Calculated properties

1. wurtzite AlN (space group P63mc), Mn on Al's site, charge +2, 2 unpaired electrons, no free-carrier scattering, 1e20 defects/cm³: HSE06 (partly with r²SCAN force constants) + T-matrix and Boltzmann transport (remark: the same calculation in r2SCAN missed its lab check on dopants that give free carriers; leaves out scattering by the defect's spin or reorientation) mean rate of pure mass-difference scattering of phonons by defects at 2 THz 0.14 ns⁻¹, mean rate of pure mass-difference scattering of phonons by defects at 3 THz 0.83 ns⁻¹, mean rate of pure mass-difference scattering of phonons by defects at 4 THz 3.5 ns⁻¹, mean rate of pure mass-difference scattering of phonons by defects at 6 THz 51 ns⁻¹, mean rate of pure mass-difference scattering of phonons by defects at 8 THz 51 ns⁻¹, mean rate of pure mass-difference scattering of phonons by defects at 12 THz 40 ns⁻¹
2. the reaction CH2OH* → CHOH* + H* on Ru(0001): RPBE//rev-vdW-DF2 forward activation barrier from the adsorbed reactant 0.31 eV
3. cubic strontium titanium trioxide (space group Pm3̄m), carbon interstitial: r²SCAN (remark: the perfect host is probably unstable at 0 K; this charge state isn't settled) Bader charge of the C atom in charge state +4 2.25 e, Bader charge of the C atom in charge state -1 -0.23 e, Bader charge of the C atom in charge state -2 -0.52 e
4. Si-doped m-Hf₀.₅Zr₀.₅O₂ (P21/c), 6.25 cat% Si, in-plane lattice fixed to the polar phase's (111) plane at -2% biaxial strain, most stable orientation of this phase, one Hf₁₅Zr₁₅Si₂O₆₄ special quasirandom structure: HSE06 on r²SCAN+rVV10 geometries (remark: not checked against measurements; the monoclinic phase is strongly distorted) theoretical VBM–CBM gap (counting any defect levels) 5.7 eV